First-principles data

| Formula | Functional | Remark | ΔE_rxn (species adsorbed separately) [eV] |
|---|---|---|---|
| *CH3C(O)NCH2 → *CH3C(O)NCH + *H over Ru(0001) | rev-vdW-DF2 | not checked against measurements | -0.03 |